crystal	space group	system	functional	remark	result
Mg-Al compound MgAl$_5$	C2/m	-	SevenNet-0 (machine-learned potential)	-	volume 17 Å³ per atom
ordered WSi$_{1.5}$Ge$_{0.5}$	Amm2	-	DFT (r2SCAN)	-	lattice constant a 4.585 Å; lattice constant b 4.585 Å; lattice constant c 7.896 Å; density 10.50 g/cm³; mean distance to the nearest neighbour 2.604 Å; shortest distance between two atoms 2.576 Å
ordered Ta$_{0.5}$Nb$_{0.5}$N	P$\bar{6}$	-	DFT (r2SCAN)	-	density of states within about 0.4 eV of the Fermi level 0.110 states/eV per atom
Fe-Co-Ni compound Fe$_3$Co$_2$Ni	Cmmm	(010) surface plane, d$_{slab}$ = 11.7 Å	r2SCAN+rVV10	-	density of states within about 0.2 eV of the Fermi level 0.765 states/eV per atom; spin polarisation near the Fermi level -60.85 %; largest spin moment on one atom 3.167 μB
ScGe2SbSe5	P3m1	-	DFT (LDA)	doubtful: it includes the strain energy of another functional's geometry	energy of formation -0.6 eV per atom
Nb-Mo-Al compound NbMoAl$_{10}$	R$\bar{3}$	Mo$_{\mathrm{Al}}$[0] (next to 9 Al and 3 Nb), supercell of 48 atoms	DFT-PBEsol	-	density of states within about 0.4 eV of the Fermi level 0.276 states/eV per atom
Cu2FeSnS4	Fmm2	Al substituting for Sn, 1 in 4	DFT (r2SCAN)	doubtful: it includes the strain energy of another functional's geometry	substitution energy -2.0 eV
ordered InSe$_{0.5}$S$_{0.5}$	Cm	-	PBE+D3(BJ)	-	volume 27 Å³ per atom